crystal & symmetry & method & result \\
\hline
Zr3Pd2N2 & R-3m & PBEsol & density 8.48 g/cc; formation energy with respect to competing phases 241 meV per atom; DOS at the Fermi level 0.84 per eV per atom \\
As1 B2 P1 & Pna2₁, #33 & r2SCAN & density 4.19 g/cc; formation energy with respect to competing phases 30 meV per atom; E_coh 4.92 eV per atom \\
O6 Te1 W1 & R3̄, #148 & r²SCAN+rVV10 & density 7.15 g/cc; formation energy with respect to competing phases 17 meV per atom; E_coh 5.14 eV per atom \\
Ba7 O9 & P1̄, #2 & r2SCAN & density 5.81 g/cc; E_coh 4.99 eV per atom \\